First-principles data

[PBE0] Zr₂TiO₆ (space group P4₂/mnm): PBE0 band gap = 4.96 eV